ilmenite-type ZnTiO3 (R-3), start: r²SCAN | GW (G0W0 from r2SCAN) | theoretical band gap: 5.12 eV [measured: band gap = 3.06 eV]
AgCuZnSiTe4 (I-4) | r2SCAN | theoretical band gap: 0.44 eV